Computed values

Calculations on BaAu₂(SO₄)₄ (No. 12) (at 300 K) with r2SCAN yield an ω at 50% κ_ph accumulation (100 nm grains) of 53 1/cm.

Calculations on MgZrPd₂Bi₂ (No. 122) with r2SCAN yield a main component V_zz of the EFG tensor at Zr of -0.37 ×10²¹ V/m² and a zirconium electric field gradient (EFG) asymmetry parameter of 0.00.

With r2SCAN, we obtain for Cs₂K₂IrO₄ (No. 12) an oxygen electric field gradient (EFG) asymmetry parameter of 0.11.

With r2SCAN+rVV10, we obtain for PdGa(110)/trigonal GeO₂(101̄1) an interface dipole of -0.10 eV.